Calculated properties

| Formula | Symmetry | Case | Method | Remark | Result |
|---|---|---|---|---|---|
| vacancy-ordered double perovskite Rb$_{2}$SnBr$_{6}$ | Fm$\bar{3}$m, no. 225 | -0.75% biaxial strain in the (001) plane | DFT (r2SCAN) | doubtful | direction-averaged hole mass m$_{h}$ (harmonic mean) 1.143 mₑ |
| TiGeSiO6 | P2 | -2% uniaxial strain along [010] | DFT (r2SCAN) | doubtful | direction-averaged hole mass m$_{h}$ (harmonic mean) 2.806 mₑ |
| trigonal PbBeS$_{2}$ | P3m1, no. 156 | - | mBJ | doubtful | direction-averaged hole mass m$_{h}$ (harmonic mean) 0.611 mₑ |
| SnGeHf2O8 | Cmm2 | - | DFT (PBEsol) | - | direction-averaged hole mass m$_{h}$ (harmonic mean) 1.776 mₑ |
| Ge5SiN8 | F-43m | +1% biaxial strain in the (111) plane | DFT (PBE) | doubtful | direction-averaged hole mass m$_{h}$ (harmonic mean) 0.715 mₑ |
| BaCu2SnSe4 | Ama2 | - | DFT (PBE) | doubtful | direction-averaged hole mass m$_{h}$ (harmonic mean) 1.250 mₑ |
| tetragonal CaZrO$_{3}$ | P4mm, no. 99 | - | DFT (PBEsol) | doubtful | direction-averaged hole mass m$_{h}$ (harmonic mean) 1.605 mₑ |
| rhombohedral InGaO$_{3}$ | R3c, no. 161 | -3% biaxial strain in the (11-20) plane | PW91 | doubtful | direction-averaged hole mass m$_{h}$ (harmonic mean) 1.601 mₑ |
| monoclinic LiNbO$_{3}$ | C2/m, no. 12 | -0.8% uniaxial strain along [010] | DFT (PBEsol) | doubtful | direction-averaged hole mass m$_{h}$ (harmonic mean) 1.490 mₑ |
| hexagonal PbHfSi$_{3}$O$_{9}$ | P$\bar{6}$c2, no. 188 | - | DFT (r2SCAN) | - | direction-averaged hole mass m$_{h}$ (harmonic mean) 1.152 mₑ |
| perovskite KZnF$_{3}$ | - | - | PBE+D3 | doubtful | direction-averaged hole mass m$_{h}$ (harmonic mean) 1.123 mₑ |
| hexagonal LiScO$_{2}$ | P6$_{3}$/mmc, no. 194 | - | DFT-LDA | - | direction-averaged hole mass m$_{h}$ (harmonic mean) 1.103 mₑ |
| monoclinic ordered In$_{0.125}$Al$_{0.875}$N | Cm, no. 8 | - | mBJ | - | direction-averaged hole mass m$_{h}$ (harmonic mean) 1.191 mₑ |
| trigonal ordered Ga$_{0.5}$Al$_{0.5}$As | P3m1, no. 156 | +0.75% biaxial strain in the (0001) plane | DFT (PBE) | - | direction-averaged hole mass m$_{h}$ (harmonic mean) 0.165 mₑ |
| orthorhombic ordered SrHf$_{0.5}$Zr$_{0.5}$O$_{3}$ | Amm2, no. 38 | - | DFT (PBEsol) | doubtful | direction-averaged hole mass m$_{h}$ (harmonic mean) 1.311 mₑ |
| rhombohedral MgZn$_{2}$O$_{3}$ | R3, no. 146 | at 15 GPa | DFT (PBE) | - | direction-averaged hole mass m$_{h}$ (harmonic mean) 0.784 mₑ |
| trigonal ordered Cd$_{0.25}$Zn$_{0.75}$Se$_{0.25}$Te$_{0.75}$ | P3m1, no. 156 | - | PBE+D3(BJ) | - | direction-averaged hole mass m$_{h}$ (harmonic mean) 0.215 mₑ |
| Pb2Hg3S5 | I-4m2 | - | DFT (PBEsol) | doubtful | direction-averaged hole mass m$_{h}$ (harmonic mean) 0.493 mₑ |
| monoclinic MgZn$_{6}$O$_{7}$ | C2/m, no. 12 | +1.2% uniaxial strain along [010] | DFT (r2SCAN) | doubtful | direction-averaged hole mass m$_{h}$ (harmonic mean) 1.051 mₑ |
| monoclinic K$_{2}$MgHfO$_{4}$ | C2/m, no. 12 | +2% uniaxial strain along [001] | DFT (PBE) | doubtful | direction-averaged hole mass m$_{h}$ (harmonic mean) 2.048 mₑ |
| tetragonal YScAlN$_{3}$ | I4mm, no. 107 | - | optB86b-vdW | - | direction-averaged hole mass m$_{h}$ (harmonic mean) 0.404 mₑ |
| rhombohedral BAlAsBi | R3m, no. 160 | - | DFT (PBEsol) | doubtful: the gap is so narrow that the bands may be inverted | direction-averaged hole mass m$_{h}$ (harmonic mean) 0.066 mₑ |
| GeSi3O8 | P2/m | - | DFT (r2SCAN) | - | direction-averaged hole mass m$_{h}$ (harmonic mean) 1.258 mₑ |
| cubic Rb$_{3}$Sb | Fm$\bar{3}$m, no. 225 | at 2 GPa | DFT (r2SCAN) | - | direction-averaged hole mass m$_{h}$ (harmonic mean) 0.885 mₑ |
| trigonal ordered AlIn$_{0.5}$Ga$_{0.5}$O$_{3}$ | P$\bar{3}$m1, no. 164 | - | DFT (PBEsol) | - | direction-averaged hole mass m$_{h}$ (harmonic mean) 1.524 mₑ |
| ordered InSe$_{0.5}$S$_{0.5}$ | - | two-dimensional crystal, +3% biaxial strain in its plane | DFT (PBEsol) | doubtful | direction-averaged hole mass m$_{h}$ (harmonic mean) 2.839 mₑ |
| MoS$_{2}$ | - | two-dimensional crystal | GFN1-xTB (tight binding) | - | direction-averaged hole mass m$_{h}$ (harmonic mean) 1.137 mₑ |
| Sn7GeO8 | Cm | - | rSCAN | - | direction-averaged hole mass m$_{h}$ (harmonic mean) 0.989 mₑ |
| Cd2Ti2P3Cl3 | C2/m | - | PBE+D3(BJ) | doubtful | direction-averaged hole mass m$_{h}$ (harmonic mean) 0.732 mₑ |
| monoclinic TiSiC$_{2}$ | Cm, no. 8 | +0.8% biaxial strain in the (001) plane | DFT (PBE) | - | direction-averaged hole mass m$_{h}$ (harmonic mean) 0.888 mₑ; elastic strain energy 1.566 meV atom⁻¹; half-trace of the in-plane stress tensor (compression negative) 2.636 GPa |
| tetragonal Al$_{5}$YN$_{6}$ | P4/mmm, no. 123 | - | DFT (r2SCAN) | - | direction-averaged hole mass m$_{h}$ (harmonic mean) 0.308 mₑ |
| trigonal Zn$_{3}$S$_{2}$Se | P3m1, no. 156 | at 6 GPa | DFT (PBE) | - | direction-averaged hole mass m$_{h}$ (harmonic mean) 0.339 mₑ |